DFT results

HSE06 predicts that the Sb3Te2Se2 (110) surface in No. 12 (12.2 Å thick) has a calculated band-gap energy of 0.0 eV.
HSE06 gives neutral interstitial hydrogen (H_i) in KSrRhH6 in No. 216 (36-atom simulation cell, with respect to the elemental phases) (remark: doubtful: it includes the strain energy of another functional's geometry) a ΔEf of 1.5 eV.
HSE06 predicts that Hf4Zr4Ir4Co3Ni in P-43m (remark: not the ground state) has a total magnetic moment per atom of 0.4 Bohr magnetons per atom.
r2SCAN predicts that Zr substituting for Y (next to 3 As, 2 Bi and 1 Se) in Y4BiAs2Se in P2/m (1 in 16) has a cell length a of 7.225 Å, a cell length b of 4.167 Å, a c of 7.303 Å, an avg. dopant–NN distance (6 neighbors) of 2.905 Å and a per-atom volume change ΔV/V0 of -1.145 %.
LDA gives a neutral sulfur monovacancy (V_S) (site 1 of 3) in NaAlP2S6 in No. 43 (40-atom simulation cell, with respect to the elemental phases) (remark: doubtful: it includes the strain energy of another functional's geometry) a ΔEf of 1.4 eV.
TM predicts that Ba2SrAu3O6 in No. 12 has a volume of 22 Å3/atom.
CAM-B3LYP gives ordered RbKAgAs0.5P0.5 in No. 6 a calculated band-gap energy of 4.2 eV.
PBEsol gives hafnium on the platinum site (Hf_Pt) in L12-ordered CoPt3 (1 of 24 replaced) (remark: doubtful) a net spin magnetic moment per cell of 20.05 μ_B.
sX-LDA gives Mg6InAl in P4/mmm a density of states within about 0.4 eV of the Fermi energy of 0.383 states/eV per atom.
optB88-vdW gives the (110) surface of MgSc5Ir4 in P4/mmm (6.6 Å film) a density of states within about 0.2 eV of the Fermi energy of 0.747 states/eV per atom.
PET-OMat-S (machine-learned potential) gives La5Ag4 in No. 12 a softest optical mode frequency at q = 0 (negative if unstable) of 34.15 cm-1.
LDA predicts that Ti2ZnAl in No. 123 (remark: doubtful: it includes the strain energy of another functional's geometry) has a heat of formation of -0.3 eV atom⁻¹.